DFT results

La₂Ba₂Se₅ (space group Cmce, #64)
functional: r²SCAN+rVV10
magnetic moment: 0.0 μB/atom

BeZnO₂ (space group Pna2₁, #33), neutral oxygen-site vacancy, at the O-rich extreme
functional: r2SCAN
ΔE_f: 5.3 eV

6H-ZnBa₃Sb₂O₉
functional: HSE06
N_v*K* (electrons, HSE06): 1
effective mass m* of electrons along the axis of smallest mass from the HSE06 hybrid functional: 0.33 m₀
effective mass m* of electrons along the axis of largest mass from the HSE06 hybrid functional: 0.34 m₀
minimum vertical separation between the two lowest conduction bands near the CBM (HSE06): 0.77 eV
assured electron Fermi-surface complexity factor N_v*K* at the HSE06 level: 1
assured HSE06 electron DOS effective mass: 0.32 m₀

Y4HfN5 (space group Immm)
functional: r2SCAN
crystal elongation from the Wulff construction: 1.01
equilibrium crystal shape (ECS) flatness: 1.03
area-averaged γ of the equilibrium crystal shape (ECS): 1.20 J/m2
formation energy of a 5-nanometer particle: -1.804 eV/atom
ECS sphericity: 0.81

BaSr3Ag4 (space group Pm), neutral Ba vacancy, Ba-rich
functional: r2SCAN
ΔE_f: 1.9 eV

Sc₆Te₂Se(101) slab (space group Pnma, #62)
functional: r²SCAN+rVV10
surface energy γ: 1.2 J/m2

Al₃Ag₇(310) slab (space group C2/m, #12)
functional: r2SCAN
surface energy γ: 1.0 J/m2

IrMoTa₂(210) slab (space group P4₂/mmc, #131)
functional: r2SCAN
work function Φ: 4.4 eV

Zr₃As(211) slab (space group P4₂/n, #86)
functional: r2SCAN
work function Φ: 3.8 eV

HfAg₂Rb₂Se₄ (space group C222, #21)
functional: r²SCAN+rVV10
ΔE_f: -1.1 eV/atom

UCuSb2 (space group P21/m)
functional: r2SCAN
remark: another defect is cheaper
lowest formation energy of an A_B + B_A antisite defect pair: 3.62 eV

zincospiroffite (Zn₂Te₃O₈)
functional: G0W0 from r²SCAN (with r²SCAN's spin-orbit coupling added)
calculated spin-orbit-corrected G0W0 minimum direct gap: 5.43 eV
calculated energy difference between the lowest direct and fundamental quasiparticle gaps (G₀W₀ including spin–orbit coupling): 0.00 eV

Sc2SnO5 (space group Cmcm)
functional: derived from HSE06, and from the study of self-trapping (r²SCAN, with the carrier's self-interaction removed), with any spin-orbit correction
calculated band gap (including any spin-orbit correction) minus the self-trapped hole level depth: 3.70 eV

ordered Mg₀.₂₅Cd₀.₇₅S(114) slab (space group P-4m2, #115)
functional: r2SCAN
surface energy γ: 0.5 J/m2

MgPbF₆(01-12) slab (space group R-3, #148)
functional: band alignment in G0W0 (on r²SCAN's bands)
ionization energy (G0W0): 13.42 eV
depth of the G0W0 quasiparticle conduction band edge below the vacuum level: 6.02 eV

BaNa₂GeO₄ (space group P2₁3, #198)
functional: HSE06
volume: 16 Å³/atom

chalcopyrite CdSiSb₂(103) slab
functional: r²SCAN+rVV10
surface energy γ: 0.7 J/m2

Ba₄NaSb₃O₁₂ (space group Im-3m, #229), element: O
functional: GIPAW in r²SCAN-L, on the structure from r²SCAN
average ¹⁷O chemical shift: 231 ppm
greatest oxygen-17 NMR shielding span: 104 ppm

SnTl₃K₃O₈ (space group R-3m, #166)
functional: HSEsol
ΔE_f: -1.2 eV/atom

HfTiAl (space group P63/mmc)
functional: r2SCAN
ΔE_f: -0.3 eV/atom

K2Zn3Se4 (space group Ibam), (001) surface
functional: r²SCAN+rVV10
surface energy γ: 0.4 J/m2

Li₄Ni₃SnP₄O₁₆ (space group Pm, #6)
functional: r²SCAN+U
ΔE_f: -2.2 eV/atom

ZnDyCsTe₃ (space group Cmcm, #63)
functional: r²SCAN+rVV10
crystallographic density D_x: 5.81 g cm⁻³
energy relative to the most stable decomposition products: -22 meV atom⁻¹
expt.: density = 5.803 g/cm³ (orthorhombic, 153 K, calculated from X-ray cell)

GdBa₂O₄ (space group I4/mmm, #139)
functional: r2SCAN
K_0: 89 GPa